Crystal  System  Method  Remark  Energy change on moving the solute from a substitutional site in bulk MoSi2 to the segregation site [eV]
Mn substitution for Si at the (112)[1-10] symmetric tilt GB in C11b-type MoSi2  solute at the Si site with the most free volume, 1 atom per 0.82 nm²  DFT (r2SCAN)  not checked against measurements  -0.31
Cl substituting for Si at the tetragonal MoSi2(110)/N-terminated TiN(111) coincidence interface  substitutional solute on the Si sublattice at 0.4 Å from the interfacial plane, 0.71 nm² per solute, 4:9 supercell matching, rotation 0.1°, in-plane strain in TiN of 0.9% and 0.6%  DFT (r2SCAN)  not checked against measurements; an idealized interface, with no sites tried inside the TiN; the solute relaxes over 1 Å off that site  -1.73